Calculated properties

When the (100) surface of TiIrO4 [Cmmm, no. 65] (12.8 Å film) is calculated with PBEsol+U, the work function Φ is 5.91 eV.
We ran GGA-PBEsol on the (110) surface of B2 CoAl (6.0 Å film) and found that its work function Φ is 4.92 eV.
We ran r2SCAN+rVV10 on a sheet of TaTi2Se6 [C2/m] (1 layer) and found that its work function Φ is 5.16 eV.
We ran GGA-PBEsol on the (101) surface of CuO [P42/mmc] (5.1 Å film) and found that its work function Φ is 5.84 eV. When CuO (C2/c) is measured, the work function is 5.34 eV (photoelectric threshold of semiconductor, surface possibly not fully clean).